First-principles data

## amorphous SiO2 with 4.1 OH per nm², reaction O-H* + Hf(NMe2)4 → O-Hf(NMe2)3* + HNMe2 (Hf(NMe2)4 = tetrakis(dimethylamido)hafnium) at a full inhibitor layer of HCOOH (bound by HCOOH + OH* → CHO2* + H2O; 4.1 per nm²), less one molecule per cell,, 1.45 nm² cell
ωB97M-V//r²SCAN+rVV10 results
remark: not checked against measurements; one patch of a glass that a learned potential made; the slab has a lower form
final-state energy with products adsorbed, relative to reactants at infinite separation: -2.36 eV
overall reaction energy, separated reactants to separated products: -1.75 eV

## HfSiO4 in I41/amd, Ti on Hf's site, in its lowest form at each charge
hybrid DFT (HSE06) results
remark: the supercell may bias an open shell's anisotropy; not checked against measurements
lowest eigenvalue of the elastic dipole tensor in charge state -2, with the Fermi level at the VBM (positive for lattice expansion): 7.3 eV
intermediate principal component of the defect elastic dipole in charge state -2, Fermi energy at the valence-band maximum, positive for a defect that expands the host: 9.6 eV
largest elastic dipole eigenvalue at charge -2, Fermi energy at the valence-band maximum (positive if the lattice expands): 14.0 eV